First-principles data

formula & symmetry & case & functional & remark & result \\
\hline
TaCu₂ & Immm & - & PET-OMat-S (machine-learned potential) & doubtful: it relaxed to a cell whose proportions differ from the given one's by over 8% & shear modulus (Hill average) 51.75 GPa; Young's modulus (Hill average) 140.5 GPa; Poisson's ratio (Hill average) 0.358; longitudinal speed of sound in a polycrystal 4.380 km/s; transverse speed of sound in a polycrystal 2.061 km/s; elastic Debye temperature 286.6 K \\
Ti₃Cu₄ & I4/mmm & uniaxially strained by +0.75% along [110] & EAM (force field) & - & energy relative to the unstrained cell 0.218 meV/atom; uniaxial stress, positive in tension 0.744 GPa \\
LaRu₂FeO₆ & R3 & (0001) in-plane biaxial strain of +2.4% & DFT-r2SCAN & - & volume 12 Å³ per atom \\
CaScMn₂Ge₂ & P-3m1 & ↑↑ spin arrangement & DFT-PBEsol & - & density of states within about 0.4 eV of the Fermi level 0.859 states/eV per atom; spin polarisation near the Fermi level -49.25 %; largest spin moment on one atom 2.972 μB \\